r2SCAN meta-GGA predicts that Hf2Te (space group C2/m, #12) has a work of adhesion to MgO(001) (r2SCAN) of 0.33 J m⁻², an interfacial excess energy per unit area in contact with MgO(001) at the r²SCAN level of 1.37 J m⁻² and a W_ad/W_coh on MgO(001) (r2SCAN) of 0.27. r2SCAN meta-GGA gives V5B6 (space group Amm2) a work of adhesion to MgO(001) (r2SCAN) of 2.49 J m⁻² and a W_ad/W_coh on MgO(001) (r2SCAN) of 0.32. r2SCAN meta-GGA gives CoNi (space group Pbcm, #57) (partner: MgO(001)) a work of adhesion to MgO(001) (r2SCAN) of 1.69 J m⁻², a W_ad/W_coh on MgO(001) (r2SCAN) of 0.31 and an interfacial excess energy per unit area in contact with MgO(001) at the r²SCAN level of 2.10 J m⁻². r2SCAN meta-GGA gives TaOs4Al3 (space group Im-3m, #229) (partner: MgO(001)) a work of adhesion to MgO(001) (r2SCAN) of 2.02 J m⁻². r2SCAN meta-GGA predicts that C16 Zr2Ni (partner: MgO(001)) has a work of adhesion to MgO(001) (r2SCAN) of 0.84 J m⁻², a W_ad/W_coh on MgO(001) (r2SCAN) of 0.22 and an interfacial excess energy per unit area in contact with MgO(001) at the r²SCAN level of 2.17 J m⁻². r2SCAN meta-GGA predicts that V5CuB6 (space group Amm2, #38) (partner: MgO(001)) has a work of adhesion to MgO(001) (r2SCAN) of 2.49 J m⁻² and a W_ad/W_coh on MgO(001) (r2SCAN) of 0.44. r2SCAN meta-GGA predicts that Co3Ni (space group Pmma, #51) (partner: MgO(001)) has a work of adhesion to MgO(001) (r2SCAN) of 1.67 J m⁻² and a W_ad/W_coh on MgO(001) (r2SCAN) of 0.31. r2SCAN meta-GGA predicts that Hf7CuAl (space group Cmmm) (partner: MgO(001)) has a work of adhesion to MgO(001) (r2SCAN) of 1.64 J m⁻².